CrCaCs2Br6 [C2/m] by hybrid DFT (HSE06) => max abs(m) in Cr atomic spheres 3.58 μ_B
EuICl [Pnma] by r2SCAN+rVV10 => density-of-states mass of conduction electrons 0.32 mₑ, effective conduction band density of states (300 K) 4.5e+18 cm^-3, separation between the lowest conduction band and the next one of the same spin 0.62 eV, absolute energy difference between the majority- and minority-spin conduction band edges 0.41 eV, VB1–VB2 splitting in the spin channel of the VBM 0.00 eV, E_VBM − E_VBM(opposite spin) 2.64 eV
PuCo2I8 [P-1] by r2SCAN+U+rVV10 => D(EF) 0.57 per eV per atom
MgPuBr6 [P-31m] by r2SCAN+rVV10 => Pu 6d orbital occupancy per atom 2.3, Pu 5f orbital occupancy per atom 5.0, band center ε_5f − E_VBM of occupied Pu states -1.21 eV, Br 4p orbital occupancy per atom 5.3, band center ε_4p − E_VBM of occupied Br states -1.52 eV